DFT results

- Ti$_{3}$Mo$_{2}$In in P4/mmm, #123: DFT (r2SCAN) Re(ε) at 633 nm 2.3, imaginary part of the dielectric function at 633 nm 24
- MgTiRh in P4/nmm, #129: DFT (r2SCAN) Re(ε) at 633 nm -3.2, imaginary part of the dielectric function at 633 nm 32
- La4YS4 in I4/m: r²SCAN+rVV10 Re(ε) at 633 nm -3.6, imaginary part of the dielectric function at 633 nm 4.4
- marcasite-type cobalt diarsenide: DFT (r2SCAN) Re(ε) at 633 nm 20, imaginary part of the dielectric function at 633 nm 14
- Ba$_{3}$Pd$_{3}$Ga$_{8}$ in Immm, #71: DFT (r2SCAN) Re(ε) at 633 nm -0.78, imaginary part of the dielectric function at 633 nm 24
- Zr2TiInO in P4/mmm: DFT (r2SCAN) Re(ε) at 633 nm -0.03, imaginary part of the dielectric function at 633 nm 26
- CaAgAl4 in Cmcm: DFT (r2SCAN) Re(ε) at 633 nm -9.4, imaginary part of the dielectric function at 633 nm 35
- La2Al3Ge in P-6m2: DFT (r2SCAN) Re(ε) at 633 nm 3.3, imaginary part of the dielectric function at 633 nm 19
- HfZr$_{2}$P$_{2}$ in P4/mbm, #127: DFT (r2SCAN) Re(ε) at 633 nm -0.81, imaginary part of the dielectric function at 633 nm 16
- La$_{2}$In$_{5}$Bi$_{5}$ in C2/m, #12: r²SCAN+rVV10 Re(ε) at 633 nm -7.8, imaginary part of the dielectric function at 633 nm 26
- Hf$_{3}$Cu in P4/mmm, #123: DFT (r2SCAN) Re(ε) at 633 nm -4.1, imaginary part of the dielectric function at 633 nm 23
- TiRuPt in Amm2, #38: DFT (r2SCAN) Re(ε) at 633 nm 9.9, imaginary part of the dielectric function at 633 nm 39
- Ta$_{2}$Co$_{3}$P in P6$_{3}$/mmc, #194: DFT (r2SCAN) Re(ε) at 633 nm -3.3, imaginary part of the dielectric function at 633 nm 22
- LaPd$_{2}$PtP in P4/nmm, #129: DFT (r2SCAN) Re(ε) at 633 nm 2.8, imaginary part of the dielectric function at 633 nm 14
- Ca$_{2}$Zn$_{3}$ in Immm, #71: DFT (r2SCAN) Re(ε) at 633 nm -14, imaginary part of the dielectric function at 633 nm 13
- Y$_{2}$Ir$_{3}$Ge in P6$_{3}$/mmc, #194: DFT (r2SCAN) Re(ε) at 633 nm 3.5, imaginary part of the dielectric function at 633 nm 17
- Ba$_{2}$Au$_{3}$InSn$_{4}$ in P$\bar{4}$m2, #115: DFT (r2SCAN) Re(ε) at 633 nm -0.36, imaginary part of the dielectric function at 633 nm 20
- Sr$_{2}$PdRhN$_{2}$ in Pmmm, #47: DFT (r2SCAN) Re(ε) at 633 nm 0.58, imaginary part of the dielectric function at 633 nm 3.6
- Er$_{2}$Ni$_{12}$As$_{7}$ in P$\bar{6}$, #174: DFT (r2SCAN) Re(ε) at 633 nm 0.11, imaginary part of the dielectric function at 633 nm 16
- Ru2ZnP in Cmcm: DFT (r2SCAN) Re(ε) at 633 nm 7.0, imaginary part of the dielectric function at 633 nm 16
- Hf$_{3}$Zr$_{4}$TaN$_{8}$ in R$\bar{3}$m, #166: DFT (r2SCAN) Re(ε) at 633 nm -17, imaginary part of the dielectric function at 633 nm 2.7
- Y$_{2}$Ag$_{2}$Al in Immm, #71: DFT (r2SCAN) Re(ε) at 633 nm -11, imaginary part of the dielectric function at 633 nm 11
- EuCu$_{2}$Ge$_{2}$ in I4/mmm, #139: DFT (r2SCAN) Re(ε) at 633 nm 1.9, imaginary part of the dielectric function at 633 nm 13
- La$_{4}$Pd$_{3}$Al in Pmm2, #25: DFT (r2SCAN) Re(ε) at 633 nm -3.8, imaginary part of the dielectric function at 633 nm 15